{"compound": "polar orthorhombic (Pca21) ZrO2 with Cd on 6.25% of the cation sites and compensating vacancies on 3.12% of the O sites", "system": "stress-free, one quasi-random Zr30Cd2O62 cell", "method": "r²SCAN+rVV10", "average transverse effective charge Z*_T of Cd [e]": 2.48, "average transverse effective charge Z*_T of Zr [e]": 5.33, "average transverse effective charge Z*_T of O [e]": -2.66}
{"compound": "monoclinic (P21/c) Hf0.5Zr0.5O2 with Cd on 9.38% of the cation sites and compensating vacancies on 4.69% of the O sites", "system": "stress-free, one quasi-random Zr15Hf14Cd3O61 cell", "method": "r²SCAN+rVV10", "average transverse effective charge Z*_T of Cd [e]": 2.48, "average transverse effective charge Z*_T of Hf [e]": 5.10, "average transverse effective charge Z*_T of Zr [e]": 5.20, "average transverse effective charge Z*_T of O [e]": -2.57}